Computed values

## the reaction H2* + Cl* → HCl* + H* on Al/Co-terminated CoAl(110)
harmonic transition-state theory on optB88-vdW//rev-vdW-DF2 results
remark: the same calculation in rev-vdW-DF2 missed its lab check on barriers; only an estimate, as no saddle converged
log10 of the forward rate constant in site⁻¹ s⁻¹ at 200 °C and unit coverages: -3.9
log10 of the forward rate constant in site⁻¹ s⁻¹ at 300 °C and unit coverages: -1.5
log10 of the forward rate constant in site⁻¹ s⁻¹ at 400 °C and unit coverages: 0.2
common logarithm of the rate constant of the back reaction in s⁻¹ per site, at 300 °C and unit coverages: 5.5

## amorphous In-Ga-Zn-O (In:Ga:Zn = 3:2:1), Zn atom (bonded to 5 O; 2.26 Å from the defect) at interstitial H (charge -1; as a hydroxyl; nearest metals Zn at 2.3 Å, In at 2.5 Å, Ga at 2.6 Å, In at 2.8 Å and In at 3.4 Å)
DFT-r2SCAN results
remark: not checked against measurements; a learned potential made the glass; it may ionize in a larger cell; metals trap two of the electrons, and in HSE06 such forms are almost never as stable as charge +1; without the cell's charged background, about 0.2 eV higher per unit of positive charge; with the core hole its sign may differ
Zn 1s binding energy shift without final-state effects, relative to the Zn average in the defect-free film: -0.23 eV
ΔEB(Zn 1s, initial state) with respect to the same site in the defect-free cell: 0.39 eV

## single Mo atom on freestanding 1T-HfS2 monolayer with two S vacancies at nearest sites on opposite faces
rev-vdW-DF2 on r²SCAN+rVV10 geometries results
remark: the same calculation in r2SCAN+rVV10 missed its lab check; may not be converged
binding energy at the most stable site, relative to the free atom (positive = bound): 4.59 eV
ΔETS for atom permeation, referenced to the gas-phase atom: -3.18 eV
energy change from an adatom on the pristine sheet to the most stable site: -0.44 eV
ETS for penetration vs. adatom on the pristine sheet: 0.97 eV

## interstitial H in amorphous In-Ga-Zn-O with an In:Ga:Zn atomic ratio of 5:1:6, averaged over samples, EF at the CBM, relative to ½H2
HISS results
remark: a learned potential made the glass; not checked against measurements
E_form (q = +1, most stable site): -0.91 eV
E_form at the most stable site (q = -1, hydride only for q = -1): 0.44 eV